Computed values

Task: estimate the r2SCAN meta-GGA result for a Ru-for-W substitution in WAs2 (tungsten diarsenide) (C2/m) (1-in-12 replacement).
Answer: mean density of states in a window of roughly ±0.4 eV centred on EF 0.360 states/eV per atom